First-principles data

We ran hybrid DFT (HSE06) on Be5Se2Te3 (I-4m2) and found that its C$_{13}$ is 43.88 GPa, its C$_{33}$ is 113.0 GPa, its C$_{44}$ is 58.48 GPa, its Poisson's ratio (Voigt–Reuss–Hill average) is 0.212, its polycrystalline longitudinal sound velocity is 5.222 km s⁻¹ and its polycrystalline transverse sound velocity is 3.156 km s⁻¹. When AuNi$_5$ (P4/mmm) is calculated with DFT (PBEsol), the C$_{13}$ is 186.0 GPa, the C$_{33}$ is 242.2 GPa, the C$_{44}$ is 114.9 GPa, the maximum site-projected spin moment is 0.660 Bohr magnetons, the Poisson's ratio (Voigt–Reuss–Hill average) is 0.336 and the polycrystalline longitudinal sound velocity is 5.215 km s⁻¹. We ran DFT (PBEsol) on Na$_2$RbCsSe$_2$ (P4mm) and found that its C$_{13}$ is 15.83 GPa, its C$_{33}$ is 30.31 GPa, its C$_{44}$ is 8.59 GPa, its Poisson's ratio (Voigt–Reuss–Hill average) is 0.286, its polycrystalline longitudinal sound velocity is 3.036 km s⁻¹ and its polycrystalline transverse sound velocity is 1.662 km s⁻¹. We ran DFT (PBEsol) on LuSb2O4Cl (P4/mmm) and found that its C$_{13}$ is 36.15 GPa, its C$_{33}$ is 104.3 GPa, its C$_{44}$ is 30.44 GPa, its Poisson's ratio (Voigt–Reuss–Hill average) is 0.266, its polycrystalline longitudinal sound velocity is 4.621 km s⁻¹ and its polycrystalline transverse sound velocity is 2.608 km s⁻¹. We ran N12 on Mg2SeTe (P4/mmm) and found that its C$_{13}$ is 27.20 GPa, its C$_{33}$ is 111.6 GPa, its C$_{44}$ is 34.47 GPa, its Poisson's ratio (Voigt–Reuss–Hill average) is 0.222, its polycrystalline longitudinal sound velocity is 4.746 km s⁻¹ and its polycrystalline transverse sound velocity is 2.836 km s⁻¹. When ZnCdMgSe$_3$ (R3m) is calculated with HSEsol, the C$_{13}$ is 39.37 GPa, the C$_{33}$ is 98.71 GPa, the C$_{44}$ is 15.88 GPa, the Poisson's ratio (Voigt–Reuss–Hill average) is 0.349, the polycrystalline longitudinal sound velocity is 4.135 km s⁻¹ and the polycrystalline transverse sound velocity is 1.992 km s⁻¹. We ran DFT (PBEsol) on In$_2$SbTe (P4/mmm) and found that its C$_{13}$ is 26.19 GPa, its C$_{33}$ is 111.7 GPa, its C$_{44}$ is 18.82 GPa, its Poisson's ratio (Voigt–Reuss–Hill average) is 0.306, its polycrystalline longitudinal sound velocity is 3.483 km s⁻¹ and its polycrystalline transverse sound velocity is 1.842 km s⁻¹. We ran DFT (PBEsol) on CoIrW$_2$ (I4/mmm) and found that its C$_{13}$ is 225.8 GPa, its C$_{33}$ is 560.7 GPa, its C$_{44}$ is 207.8 GPa, its unscreened plasma energy averaged over polarisation directions is 6.668 eV, its unscreened plasma energy in the basal plane is 6.906 eV and its bare c-axis plasma frequency ω$_p$,c is 6.163 eV. When SnFe$_6$Si (P4/mmm) is calculated with DFT (r2SCAN) (remark: doubtful: it relaxed to a cell whose proportions differ from the given one's by over 8%), the C$_{13}$ is 144.1 GPa, the C$_{33}$ is 147.4 GPa, the C$_{44}$ is 119.0 GPa, the maximum site-projected spin moment is 2.753 Bohr magnetons, the Poisson's ratio (Voigt–Reuss–Hill average) is 0.404 and the polycrystalline longitudinal sound velocity is 4.950 km s⁻¹. We ran DFT (PBEsol) on Zn$_2$CuBa (R3m) and found that its C$_{13}$ is 20.61 GPa, its C$_{33}$ is 70.74 GPa, its C$_{44}$ is 5.33 GPa, its unscreened plasma energy averaged over polarisation directions is 5.075 eV, its unscreened plasma energy in the basal plane is 5.769 eV and its bare c-axis plasma frequency ω$_p$,c is 3.275 eV. When Al$_2$S$_2$Te (I4$_1$md) is calculated with DFT (PBEsol), the C$_{13}$ is 15.04 GPa, the C$_{33}$ is 52.12 GPa, the C$_{44}$ is 21.84 GPa, the Poisson's ratio (Voigt–Reuss–Hill average) is 0.210, the polycrystalline longitudinal sound velocity is 4.085 km s⁻¹ and the polycrystalline transverse sound velocity is 2.474 km s⁻¹. We ran optB88-vdW on LiK$_2$P (R3m) (remark: doubtful: it relaxed to a cell whose proportions differ from the given one's by over 8%) and found that its C$_{13}$ is 8.19 GPa, its C$_{33}$ is 12.77 GPa, its C$_{44}$ is 11.13 GPa, its Poisson's ratio (Voigt–Reuss–Hill average) is 0.228, its polycrystalline longitudinal sound velocity is 4.010 km s⁻¹ and its polycrystalline transverse sound velocity is 2.381 km s⁻¹.